Simulation summary

an O vacancy with added H near the interface of amorphous SiO2 on amorphous InGaZnO4 (model 2), 3.2 Å into the amorphous InGaZnO4 from interface 1
functional: HISS
remark: one site in one model; includes a wider rearrangement of the stack; not checked against measurements
hydrogen binding energy (positive when bound, relative to the free atom) for a charge-conserving reaction at q = +1: 4.05 eV
energy required to remove the H atom to a free atom, with the Fermi level at the CBM of amorphous InGaZnO4: 3.14 eV